Simulation summary

[DD-RSH-CAM] MgZn7Se8 in F-43m, Be substitutional on Mg, ordered alloy: distance from the Be atom to its nearest neighbour, Se (charge 0) = 2.26 Å, displacement of the Be atom from the lattice site (charge 0) = 0.01 Å